DFT results

| Formula | Space group | System | Functional | Result |
|---|---|---|---|---|
| trigonal MgZnO2 | P3m1, trigonal | at 7.5 GPa | PET-OMat-S (machine-learned potential) | volume 11.7 Å³/atom |
| AlVC2 | P3m1 | +2% uniaxial strain along [0001] | PET-OMat-S (machine-learned potential) | energy relative to the unstrained cell 2.794 meV/atom; uniaxial stress, positive in tension 4.182 GPa |
| hexagonal Cu5Ni | P-6m2, hexagonal | - | r²SCAN | density of states within about 0.2 eV of the Fermi level 0.431 states/eV per atom |
| Sc4Co7Ge6 | Im-3m | +0.8% uniaxial strain along [111] | PET-OMAD-S (machine-learned potential) | volume 13.7 Å³/atom |